CaMg2Pt3 (P4/mmm) was studied in DFT-r2SCAN, where its heat of formation equals -0.87 eV/atom. BaAuAgSnGe (C2) was studied in optPBE-vdW, where its atomic volume equals 25.8 A^3/atom. Ti2TaC3 (Immm) was studied in rMS-RPBEl, where its heat of formation equals -0.87 eV/atom. Within DFT-r2SCAN, ordered Ga0.5Al0.5N (R3m) (remark: without LO-TO splitting) is found to have a top zone-centre optical mode of 728 cm⁻¹. Ni2InSn (P-6m2) was studied in BLYP, where its DOS within ~0.4 eV of E_F equals 0.512 states/eV per atom. TiAuIn2 (P4/mmm) was studied in DFT-PBEsol, where its frequency of the lowest Γ-point optical mode (negative values denote imaginary frequencies) equals 59.36 cm⁻¹. NbRuIrCo (Pmmm) was studied in DFT-HSE06, where its bulk elastic modulus equals 306 GPa. Within DFT-HSE06, TiMo3Ru4 (P-6m2) (remark: without LO-TO splitting) is found to have a top zone-centre optical mode of 248 cm⁻¹.